Computed values

trigonal In5Ga2AlN8 in P3m1, carbon dopant on a nitrogen site (site 2 of 8), 1/24 substitution by DFT-PBEsol -> substitution energy 3.1 eV
monoclinic iron(III) arsenate in C2, cobalt dopant on an iron site, 1/4 substitution by DFT-PBEsol -> substitution energy 1.3 eV